Calculated properties

| Crystal | Case | Functional | Remark | Result |
|---|---|---|---|---|
| Ru(EtCp)2 adsorbed on bare α-MoO3(010) | coverage 0.77 per nm², intact | r2SCAN+rVV10 | the gap nearly closes, so it's sensitive to the cell and method | E_ads,nl (nonlocal dispersion part of the adsorption energy) -0.57 eV |
| atomic H adsorbed on fluorinated bixbyite Y2O3(111), with 9.3 F per nm² | θ = 0.52 nm⁻² | r2SCAN+rVV10 | a self-trapped state could be lower; the gap nearly closes, so it's sensitive to the cell and method; one of several forms of this termination | E_ads,nl (nonlocal dispersion part of the adsorption energy) -0.10 eV; ZPE change on adsorption 0.30 eV; highest normal-mode wavenumber of the adsorbate in the harmonic approximation 3691 cm-1 |
| H adatom on GaN(0001) with 0.75 ML NH2 and 0.25 ML NH3 (per top-layer Ga atom) | θ = 0.95 nm⁻² | r2SCAN+rVV10 | a self-trapped state could be lower; the gap nearly closes, so it's sensitive to the cell and method; the slab has an unscreened polarization field | E_ads,nl (nonlocal dispersion part of the adsorption energy) -0.08 eV; ZPE change on adsorption 0.33 eV; highest normal-mode wavenumber of the adsorbate in the harmonic approximation 2766 cm-1 |
| ClF3/θ-TaN(0001), bare Ta termination | coverage 1.12 per nm², reacted: split into Cl (on Ta) and 3 × F (on Ta), 3 Cl-F bonds opened | r2SCAN+rVV10 | the surface is metastable, as it has a lower form | E_ads,nl (nonlocal dispersion part of the adsorption energy) -0.45 eV |